DFT results

gallium nitride, Si incorporated on the N sublattice, charge 0, spin 1/2, about C1 symmetry, nucleus: Ga with 3 N at 1.91 to 1.93 Å and 1 Si at 2.31 Å, 2.31 Å from the atom with the most spin; DD-PBE0 on HSE06 geometries; e²qQ/h for ⁶⁹Ga 31.0 MHz; site spin magnetisation (Voronoi-cell integration) 0.156 electrons